Cu₆In₃Sc₂GaO₁₂ [P3̄1m] by PBEsol (remark: doubtful) → hole effective mass (harmonic mean over directions) 2.456 m₀
Mg₂SnSiN₄ [Pc] by PBEsol → hole effective mass (harmonic mean over directions) 1.146 m₀
magnesium zinc cadmium oxide (MgZnCd₃O₅) [Cm] by PBE+D3(BJ) → hole effective mass (harmonic mean over directions) 0.255 m₀
Sn₄Si₃GeO₁₆ [Imm2] by LDA → hole effective mass (harmonic mean over directions) 1.613 m₀
gold tungsten sulfide (Au₂WS₄) [P4̄2m] by PBE+D3(BJ) → hole effective mass (harmonic mean over directions) 0.690 m₀, GH 17.18 GPa, modulus of elasticity (Hill average) 43.26 GPa, elastic tensor component C11 111.7 GPa, elastic tensor component C12 15.08 GPa
ScInO3 [R-3] by LDA → hole effective mass (harmonic mean over directions) 1.807 m₀
GeAsSe [Pnna] by PBE+D3(BJ) (remark: doubtful) → hole effective mass (harmonic mean over directions) 0.673 m₀
CsGeCl₃ [P2₁/m] by PBEsol → hole effective mass (harmonic mean over directions) 2.388 m₀
GaAl4As3Sb2 [R3m] by LDA (remark: doubtful: the gap is so narrow that the bands may be inverted) → hole effective mass (harmonic mean over directions) 0.122 m₀
Mg2Cd2S2TeSe [Pm] by PW91 → hole effective mass (harmonic mean over directions) 0.420 m₀
InAl₂P₂As [Imm2] by r²SCAN → hole effective mass (harmonic mean over directions) 0.289 m₀, highest Γ-point phonon frequency of the simulation cell 419.2 cm^-1
pyrite-type SnO2 [Pa-3] by PBE (remark: doubtful) → hole effective mass (harmonic mean over directions) 2.729 m₀